Computed values

r2SCAN gives a Cd-for-Al substitution (site 1 of 2) in InGaAl₂S₆ (R3) (1 in 6) a lattice constant a of 6.241 Å, a lattice constant c of 16.98 Å, a mean distance from the doped site to its 6 nearest neighbours of 2.658 Å and a change in volume per atom of 2.699 %.

HSE06 predicts that As substituting for P in BaSiP2O8 (C2/m) (1 in 8) (remark: doubtful: two programs disagree under PBEsol) has a substitution energy of 4.26 eV.

r2SCAN gives the (100) surface of BaPt2Ga2 (P4/nmm) (4.4 Å film) a surface energy of 0.77 J/m2.

PET-MAD-S 1.6 (machine-learned potential) gives Cu₄ScInAl₂Se₈ (Amm2) a formation energy of -0.80 eV/atom.